Calculated properties

A surface Zn atom (bonded to 3 O, and to Cl of the adsorbate; 1.5 Å below the adsorbate-free surface's top heavy atom) beside reacted Cl2 (split into Cl (on Zn) and Cl (on O and Zn)) on bare a-InGaZnO4 (at a coverage of 0.86/nm²) was studied in r2SCAN ΔSCF on r2SCAN+rVV10 geometries (remark: its lab check passed, but had no case like this; one small patch, and a learned potential made the glass; its calibration, in a metal, may not carry over; other products may be lower), where its Zn 2p3/2 XPS binding energy referred to the vacuum level of the surface before adsorption and calibrated to a single measured peak equals 1027.49 eV.